Calculated properties

At the DFT (r2SCAN) level, monoclinic Ca2SnSe3 (space group C2/c, No. 15) shows a net magnetic moment μ of 0.00 μ_B/atom.
According to DFT (r2SCAN), the (110) surface plane of tetragonal ThMn2B2C (space group I4/mmm, No. 139) has a WF of 3.55 eV.
According to DFT (r2SCAN), monoclinic W3TeS5 (space group C2/m, No. 12) (elements: S and Te) has a ΔE for the lowest-energy S↔Te site swap of -0.16 eV.
At the DFT (r2SCAN) level, CuAs2O6 (space group C2/m) shows a volume of 9.9 Å^3/atom.